Computed values

Within r²SCANh, Ca₇PtGa₁₆Se₁₆S₁₆ (P2) is found to have a crystallographic density D_x of 4.19 g cm⁻³ and a formation energy with respect to competing phases of 43 meV/atom.

LiMg₄Be₆AlH₂₄ (Cm) was studied in r2SCAN, where its formation energy per atom equals -0.11 eV/atom.

Within r2SCAN, KSc(C2O4)2·4H2O (I41/a) is found to have a bulk modulus B_0 of 40 GPa.

Within r²SCAN+rVV10, NaOH·H₂O (P2₁/c) is found to have an exfoliation energy normalised by in-plane area of 21.9 meV/Å².